r2SCAN gives LaAu2Al4Ge in P4/nmm an ε″ (interband, 0.5 eV) of 53, an ε″ (interband, 0.75 eV) of 40, an ε″ (interband, 1 eV) of 25, an ε″ (interband, 1.25 eV) of 21, an ε″ (interband, 1.5 eV) of 17 and an ε″ (interband, 2 eV) of 17.